Simulation summary

According to HSE06, the Mg_Zn^{0} defect in Mg5AuZn2 in Fmmm, #69 (32-atom cell, from the pure elements) (remark: doubtful: it includes the strain energy of another functional's geometry) has a defect formation enthalpy ΔHf of 0.86 eV.
According to r2SCAN, the Te_Cl^{0} defect in a sheet of SbTeCl (36-atom cell, from the pure elements) has a defect formation enthalpy ΔHf of 1.86 eV.
According to MACE-MPA-0 (machine-learned potential), the Bi_Pd^{0} defect in Pd6BiO8 in Fm-3m, #225 (30-atom cell, from the pure elements) has a defect formation enthalpy ΔHf of -1.13 eV.
According to r2SCAN, the V_Zr^{0} defect (next to 3 C and 3 N) in Zr8C3N4 in C2/m, #12 (30-atom cell, from the pure elements) has a defect formation enthalpy ΔHf of 6.39 eV.
At the SG4 level, a neutral Mo vacancy in NbW3MoC5 in P3m1 (40-atom cell, from the pure elements) (remark: doubtful: it includes the strain energy of another functional's geometry) shows a defect formation enthalpy ΔHf of 6.52 eV.
At the BLYP level, the V_N^{0} defect (3-fold site) in LaZn3N3 in P6_3/mmc, #194 (42-atom cell, from the pure elements) (remark: doubtful: it includes the strain energy of another functional's geometry) shows a defect formation enthalpy ΔHf of 3.01 eV.
At the PBEsol level, the V_La^{0} defect (site 1 of 2) in BaLa5S8 in I-4, #82 (28-atom cell, from the pure elements) (remark: doubtful: the cell, or its vacuum, may be too small for this result) shows a defect formation enthalpy ΔHf of 4.52 eV.
At the PBEsol level, the V_O^{0} defect in MgZnO2 in I-42d, #122 (under +0.75% of biaxial strain in the (001) plane, 32-atom cell, from the pure elements) shows a defect formation enthalpy ΔHf of 4.81 eV.
According to PET-OMat-S (machine-learned potential), the Ca_Sr^{0} defect in SrCaPd4In2 in P-6m2, #187 (32-atom cell, from the pure elements) has a defect formation enthalpy ΔHf of -0.02 eV.
According to r2SCAN, the V_Sb^{0} defect (site 5 of 6) in Ga7AlAs2Sb6 in Pm, #6 (32-atom cell, from the pure elements) has a defect formation enthalpy ΔHf of 2.94 eV.
According to PBEsol, a neutral Cl vacancy in TlMnVCl6 in P312 (27-atom cell, from the pure elements) has a defect formation enthalpy ΔHf of 2.24 eV.
According to HSE06, the Nb_Zr^{0} defect (site 2 of 2) in Hf2Zr5NbN8 in P2/m, #10 (32-atom cell, from the pure elements) (remark: doubtful: it includes the strain energy of another functional's geometry) has a defect formation enthalpy ΔHf of 1.68 eV.
According to r2SCAN+rVV10, the O_i^{0} defect in LaNiO6At in P312, #149 (27-atom cell, from the pure elements) (remark: doubtful: the cell isn't fully relaxed) has a defect formation enthalpy ΔHf of 1.46 eV.
According to PBEsol, the N_i^{0} defect in CaAu2 in Imma, #74 (24-atom cell, Ca-rich) has a defect formation enthalpy ΔHf of 1.49 eV.
At the PET-MAD-S 1.6+D3(BJ) (machine-learned potential) level, a neutral Sn vacancy (site 1 of 2) in MgSn3Zn2O6 in Pmm2 (24-atom cell, from the pure elements) shows a defect formation enthalpy ΔHf of 2.44 eV.
At the SevenNet-l3i5 (machine-learned potential) level, a neutral Pd-on-Ni antisite in CoPdNiSi6 in P3m1 (36-atom cell, from the pure elements) shows a defect formation enthalpy ΔHf of 0.67 eV.